Computed values

compound & space group & case & method & remark & calculated bandgap energy [eV] & experiment \\
\hline
tetragonal GeZrSi$_2$O$_8$ & I$\bar{4}$m2 & - & DFT (PBE) & - & 1.26 & - \\
orthorhombic BaSrHfTiO$_6$ & Pmmm & +1% biaxial strain in the (100) plane & DFT (PBEsol) & - & 2.34 & - \\
h-BN & P6$_3$/mmc & -0.5% biaxial strain in the (0001) plane & DFT (PBE) & - & 3.54 & unstrained BN (hexagonal, P63/mmc): band gap = 5.9 eV (direct) \\
orthorhombic Mo$_2$RuCoSi$_2$ & Pmmm & +2.4% biaxial strain in the (001) plane, other dimensions held & DFT (PBE) & - & 0.00 & - \\
monoclinic K$_2$PbSnO$_3$ & C2 & +1% biaxial strain in the (001) plane & HSE06@PBE & doubtful: the step to a band edge, which was taken from another method's bands, may not hold here & 1.91 & - \\
Mo & - & at 10 GPa & DFT (PBE) & - & 0.00 & Mo (Im-3m) at ambient pressure: band gap = 0 eV (a metal, no gap) \\
orthorhombic Ni$_2$GaBi & Pmn2$_1$ & - & LAK & - & 0.00 & - \\
monoclinic PdNi$_3$Ge$_2$Si$_2$ & Pm & -1% uniaxial strain along [100] & DFT (PBEsol) & - & 0.00 & - \\
monoclinic Sn$_3$Ge$_2$Si & Cm & -3.6% uniaxial strain along [100], other dimensions held & DFT (r2SCAN) & - & 0.00 & - \\
tetragonal Cd$_2$SeS & P$\bar{4}$m2 & -1% uniaxial strain along [100] & DFT (LDA) & - & 0.51 & - \\
tetragonal La$_2$ScAlO$_6$ & P4/mmm & at 5 GPa & HSE03 & - & 4.11 & - \\
NbMoN2 & P3m1 & at 12 GPa & DFT (PBE) & - & 0.00 & - \\
trigonal SnSi$_5$C$_4$Ge$_2$ & P3m1 & +1% biaxial strain in the (10-10) plane & DFT (r2SCAN) & - & 0.00 & - \\
cubic AuScZn$_2$ & Fm$\bar{3}$m & - & PBEsol+SOC & - & 0.00 & - \\
orthorhombic MgSiO$_3$ & Ibam & - & DFT (PBE) & - & 4.37 & MgSiO3 (enstatite, Pbca): band gap = 8.8 eV (300 K, normal-incidence specular reflectance) \\
triclinic H$_{12}$CuSnN$_2$O$_6$ & P$\bar{1}$ & -3% biaxial strain in the (100) plane & hybrid DFT (HSE06) & - & 3.97 & - \\
SnGeO4 & Pnc2 & - & DFT (LDA) & - & 1.32 & - \\
SnSiO4 & F-43m & - & HSEsol & - & 4.85 & - \\
tetragonal Al$_5$P$_4$As & I$\bar{4}$ & -3% biaxial strain in the (001) plane, other dimensions held & DFT (PBE) & - & 1.37 & - \\
monoclinic W$_2$MoSi$_6$ & C2/m & - & revPBE & - & 0.00 & - \\
rhombohedral Cs$_4$PbBr$_6$ & R$\bar{3}$c & on the lattice of Cs4PbI6 & PW91 & - & 3.72 & - \\
Li2AuSn & F-43m & -1.2% biaxial strain in the (111) plane & PBEsol+D3(BJ) & - & 0.00 & - \\
monoclinic SnCdO$_2$ & P2$_1$/m & - & DFT (LDA) & - & 0.47 & - \\
D023 Pd$_3$Tl & - & +1.5% biaxial strain in the (110) plane, other dimensions held & DFT (PBEsol) & - & 0.00 & - \\
hexagonal HfTaN$_2$ & P$\bar{6}$m2 & +1.5% uniaxial strain along [0001], other dimensions held & DFT (PBEsol) & - & 0.00 & - \\
delta-Al$_3$Pd$_2$ & - & - & WC & - & 0.00 & - \\
Cd3BeS2Se2 & Cmm2 & - & DFT (PBE) & - & 1.38 & - \\
sphalerite (ZnS) & - & -1% uniaxial strain along [111] & HSE06@PBE & - & 3.37 & unstrained ZnS (zincblende, F-43m): band gap = 3.54 eV (300 K, direct) \\
W$_2$SSe$_3$ & - & 2D sheet & HSE06@PBE & - & 2.19 & - \\
monoclinic Na$_2$CuF$_4$ & P2$_1$/c & - & SCAN & - & 2.11 & - \\
orthorhombic Na$_2$FeO$_4$ & Cmcm & -0.8% biaxial strain in the (001) plane & DFT (r2SCAN) & - & 1.31 & - \\
monoclinic TiPtTe$_4$ & P2/m & at 2 GPa & DFT (PBE) & - & 0.00 & - \\